Computed values

## wurtzite GaN (space group P63mc), As on N's site next to B on Ga's site, charge +2, C1 symmetry, local vibrational mode: the 4th highest of 8, mostly of atoms other than the defect's B, in a phonon gap
r²SCAN results
squared amplitude of the normalised mass-weighted eigenvector on one N atom at a distance of 1.55 Å from the defect B: 0.40
squared amplitude of the normalised mass-weighted eigenvector on one N atom at a distance of 1.53 Å from the defect B: 0.29
squared amplitude of the normalised mass-weighted eigenvector on one N atom at a distance of 1.54 Å from the defect B: 0.19
mode kinetic energy fraction on the defect B: 0.02